Simulation summary

Formula & Space group & Case & Method & Remark & Result \\
\hline
MnBa₂B₆O₁₂ & No. 148 & (101̄1) facet, O termination above O & r²SCAN+U & - & outer atoms move out from slab middle (O) -0.91 Å \\
Ga1.958Dy0.042O3 & C2/m & random alloy & r2SCAN & - & formation energy -2.12 eV/atom \\
Mg₅Rb₂As₄ & No. 63 & Mg-site Cu, site 8g at 0.14 0.37 0.25 & r²SCAN+rVV10 with HSE06 band edges & further charges may be stable & zero phonon line (electron capture at charge 0) 1.33 eV; relaxation energy (electron capture at charge 0) 0.23 eV; mean phonon energy (electron capture at charge 0) 28 meV; lower bound on the Huang Rhys factor (electron capture at charge 0) 8.2; classical barrier to nonradiative capture (electron capture at charge 0) 1.28 eV; emission peak if radiative (electron capture at charge 0) 1.10 eV \\
Ti₂Ga₀.₇₅Ge₀.₂₅C & No. 194 & random mixed crystal & r2SCAN & - & formation energy -0.87 eV/atom \\
ordered Ba₁.₅Ca₀.₅Sn & No. 72 & (110) facet, half a layer of Ba termination above Ba & r2SCAN & - & surface energy 0.62 J/m2 \\
orthorhombic trizirconium tetranitride & - & - & r2SCAN & - & nearest neighbours (Zr–N) 2.08 Å \\
3C-SiC & F-43m & Sn on C's site & HSE06 & - & emission width at 300 K (electron capture at charge +1) 0.45 eV \\
Nb₃Bi₅O₁₅ & No. 30 & (010) facet, O termination above half a layer of O and O & r²SCAN+rVV10 & - & surface energy 1.15 J/m2 \\
ScY₅N₆ & No. 12 & N-site C, site 8j at 0.24 0.34 0.75, in the growth that favours it most & r²SCAN with HSE06 band edges & - & formation energy with Fermi level in mid gap 1.10 eV \\
BeSiAsP & No. 24 & (011) facet, half a layer of As termination above Be, from the bulk band edges & r2SCAN & - & electron affinity 3.83 eV \\
Sr6TiO8 & Fm-3m & Co on Ti's site & HSE06 & further charges may be stable & transition level above valence band (+1/0) 0.71 eV; transition level below conduction band (+1/0) 4.04 eV; transition level above valence band (0/-1) 1.31 eV; transition level below conduction band (0/-1) 3.44 eV; transition level above valence band (-1/-2) 2.46 eV; transition level below conduction band (-1/-2) 2.28 eV \\
alpha-iron tetraphosphide & No. 14 & (001) facet, 2 P termination above Fe, from the bulk band edges & HSE06 & - & electron affinity 3.66 eV \\
ZnAl2Te4 & I-4 & Al vacancy, site 2b at 0 0 0.5 & HSE06 & further charges may be stable & transition level above valence band (+3/+2) 0.20 eV; transition level below conduction band (+3/+2) 2.24 eV; transition level above valence band (+2/+1) 0.44 eV; transition level below conduction band (+2/+1) 2.00 eV; transition level above valence band (+1/-1) 0.53 eV; transition level below conduction band (+1/-1) 1.91 eV \\
WTiN₂ & No. 123 & (100) facet, half a layer of WN termination above TiN & r2SCAN & - & outer atoms move out from slab middle (W) -0.41 Å; outer atoms move out from slab middle (N) -0.15 Å \\
GaRuSc & No. 74 & (101) facet, half a layer of Ga termination above Sc & r2SCAN & - & moment within spheres of topmost atoms (Ru) 0.12 μB \\
Zr₃O & No. 155 & (101̄0) facet, Zr₃O termination above Zr₃O & r2SCAN & - & surface energy 1.94 J/m2 \\